two MoSSe layers sliding from AbA BcB to AbA CaC stacking, the top one S-Mo-Se and the bottom one Se-Mo-S from below, strain: -2% biaxial, stacking order: bottom → top, anions: uppercase / rev-vdW-DF2 (remark: not checked against measurements; sensitive to the choice of valence shells) / shear domain-wall energy per unit length in the FK model: 1.012 eV/nm / Frenkel-Kontorova tensile soliton energy: 1.614 eV/nm / width of a tensile stacking boundary according to the Frenkel-Kontorova model: 6.34 nm